Simulation summary

Calculations on Ga7AsSb6 in Cm with revPBE (remark: doubtful) yield a mean density of states in a window of roughly ±0.4 eV centred on EF of 0.028 states/eV per atom.
With PBE, we obtain for the neutral point defect v_Al in AlBN2 in P-4m2 (64-atom supercell at -1.2% (001) epitaxial strain) a net spin magnetic moment per cell of 0.999 Bohr magnetons and a maximum local spin moment of 0.165 Bohr magnetons.